{"formula": "N on O's site in amorphous InGaZnO4 of low density (4.75 g/cm³)", "xc": "HISS", "remark": "a learned potential made the glass; not checked against measurements, and a related check on crystals missed", "standard deviation over sites of the transition level (+1/-1) [eV]": 0.24}
{"formula": "oxygen vacancy in amorphous In–Al–O (In:Al = 2:1)", "xc": "DD-PBE0", "remark": "a learned potential made the glass; not checked against measurements; leaves out sites that trap nothing; some of its traps are shallow in r2SCAN, and may ionise in a larger cell", "standard deviation over sites of the transition level (+2/0) [eV]": 0.44, "standard deviation over sites of the transition level (+2/0, after any downhill hop at each charge) [eV]": 0.23, "standard deviation over sites of the transition level (+2/0, with both charges kept at one site) [eV]": 0.28}
{"formula": "missing oxygen atom in amorphous In-Mg-Zn oxide with In, Mg and Zn in the atomic ratio 3:1:2", "xc": "DD-PBE0", "remark": "a learned potential made the glass; not checked against measurements; leaves out sites that trap nothing; some of its traps are shallow in r2SCAN, and may ionise in a larger cell", "standard deviation over sites of the transition level (+2/0) [eV]": 0.28, "standard deviation over sites of the transition level (+2/0, after any downhill hop at each charge) [eV]": 0.15, "standard deviation over sites of the transition level (+2/0, with both charges kept at one site) [eV]": 0.23}
{"formula": "hydrogen interstitial defect in amorphous In-Sn-Zn oxide of metal composition In:Sn:Zn = 3:1:2", "xc": "HISS", "remark": "a learned potential made the glass; not checked against measurements; some of its traps are shallow in r2SCAN, and may ionise in a larger cell", "standard deviation over sites of the transition level (+1/-1) [eV]": 0.17, "standard deviation over sites of the transition level (+1/-1, after any downhill hop at each charge) [eV]": 0.15}
{"formula": "hydrogen interstitial defect in amorphous In-Ga-Zn oxide of metal composition In:Ga:Zn = 4:1:1", "xc": "HISS", "remark": "a learned potential made the glass; not checked against measurements", "standard deviation over sites of the transition level (+1/-1, counting only the hydride at -1) [eV]": 0.20}
{"formula": "N_O defect in a-Ga-Zn-O (Ga/Zn = 1/2)", "xc": "DD-PBE0", "remark": "a learned potential made the glass; not checked against measurements, and a related check on crystals missed; a single hole may be bound too weakly", "standard deviation over sites of the transition level (+1/0) [eV]": 0.42, "standard deviation over sites of the transition level (0/-1) [eV]": 0.36, "standard deviation over sites of the transition level above valence band (+1/0) [eV]": 0.43, "standard deviation over sites of the transition level above valence band (0/-1) [eV]": 0.39}
{"formula": "interstitial H in non-crystalline In-Nb oxide of metal ratio In:Nb = 5:1", "xc": "DD-PBE0", "remark": "a learned potential made the glass; not checked against measurements; single trapped electrons weren't searched, and may be lower in hybrids", "standard deviation over sites of the transition level (+1/-1, counting only the hydride at -1) [eV]": 0.19}
{"formula": "oxygen vacancy in amorphous In–Si–O (In:Si = 14:1)", "xc": "DD-PBE0", "remark": "a learned potential made the glass; not checked against measurements; leaves out sites that trap nothing; some of its traps are shallow in r2SCAN, and may ionise in a larger cell", "standard deviation over sites of the transition level (+2/0) [eV]": 0.48, "standard deviation over sites of the transition level (+2/0, after any downhill hop at each charge) [eV]": 0.33, "standard deviation over sites of the transition level (+2/0, with both charges kept at one site) [eV]": 0.31}